Calculated properties

Compound, Method, Remark, Result
I4/mmm SrO2(001) on Ia-3 In2O3(100), r2SCAN+rVV10, -, work of separation 0.71 J/m²; interface dipole -1.86 eV
Si2N2O(100) deposited on TaVO5(100), r2SCAN+rVV10, -, work of separation 1.75 J/m²; interface dipole -1.10 eV
film of Cu(111) on rock salt-structured ZrC(110), r2SCAN+rVV10, -, work of separation 2.98 J/m²; work of adhesion (at most twice the metal's surface energy) 2.98 J/m²; contact angle 52 degrees
Cu3TaSe4(100) deposited on BeSe(100), r2SCAN+rVV10, -, work of separation 0.41 J/m²
Ba2BiSbO6(01-12) deposited on PbS(100), r2SCAN+rVV10, -, work of separation 1.01 J/m²; interface dipole -0.39 eV
RuSi(100) deposited on trigonal GeO2(10-11), r2SCAN+rVV10, -, work of separation 1.76 J/m²; interface dipole -0.65 eV
YPt2(110) deposited on Cu2O(110), r2SCAN+rVV10, this method failed a lab check: work of separation, work of separation 3.33 J/m²
MnAs(10-10) deposited on FeB(001), r2SCAN+rVV10, -, work of separation 1.85 J/m²; shortest distance across 2.02 Å; contact potential 0.23 eV
NbAs(001) deposited on Ti2O3(11-20), r2SCAN+rVV10, the work of separation and contact potential missed their lab checks, work of separation 1.03 J/m²; contact potential 0.59 eV
film of NiAl(110) on orthorhombic perovskite-structured LaScO3(010), r2SCAN+rVV10, this method failed a lab check: a work of adhesion's change between two substrates, work of separation 1.45 J/m²; work of adhesion (at most twice the metal's surface energy) 1.45 J/m²; contact angle 104 degrees
Cu3TaSe4(110) deposited on ZnGa2O4(110), r2SCAN+rVV10, -, work of separation 1.05 J/m²; interface dipole 1.58 eV
Cu3VS4(110) deposited on MgSiN2(010), r2SCAN+rVV10, -, work of separation 0.81 J/m²; interface dipole 2.30 eV
ThN(111) deposited on trigonal SiO2(10-10), r2SCAN+rVV10, this method failed a lab check: work of separation, work of separation 2.84 J/m²
Pd3S(001) deposited on ZrSe3(001), r2SCAN+rVV10, this method failed a lab check: work of separation, work of separation 1.13 J/m²
film of Cd(0001) on TiO2(100) (rutile type), r2SCAN+rVV10, this method failed a lab check: a work of adhesion's change between two substrates, work of separation 0.55 J/m²; work of adhesion (at most twice the metal's surface energy) 0.55 J/m²; contact angle 78 degrees
Pm-3m ScRh3(100) on Cm B4C(010), r2SCAN+rVV10, this method failed a lab check: work of separation, work of separation 4.30 J/m²